[PBE] wurtzite MgTe (P63mc), started as Cmc21: calculated smallest valence-to-conduction band gap at the same k-point = 2.503 eV; vs experiment: band gap = 3.49 eV (β, wurtzite, direct)
[GFN1-xTB (tight binding)] Ga3AlN4 (P3m1), +1% uniaxial strain along [0001]: strain energy = 0.697 meV atom⁻¹, tension-positive uniaxial stress = 1.736 GPa